Simulation summary

1. VMgO3 in Pm-3m, no. 221: PBEsol formation energy -2.3 eV/atom
2. MoCrN2 in P-6m2, no. 187: PBEsol (remark: not the ground state) formation energy -0.5 eV/atom